Computed values

PET-MAD-S 1.6 (machine-learned potential) gives monoclinic Mo2Re2S5Te2Se (Pm) (remark: doubtful: it includes the strain energy of another functional's geometry) a mixing energy relative to Mo2Re2S5Te3 and Mo2Re2S5Se3 in the Pm structure of 0.777 meV per atom.